DFT results

ThCr2Si2-type YIr2Si2 by r2SCAN => ρ 10.73 g/cc, density of states at the Fermi level 0.35 per eV per atom